Ga₅NPAs₃ [Cm], pressure: 8 GPa
functional: HSE06
computed smallest direct gap: 0.978 eV

rubidium hexafluoroscandate [Fm3̄m]
functional: HSE06
computed smallest direct gap: 8.191 eV
median energy of the optical transitions: 18.15 eV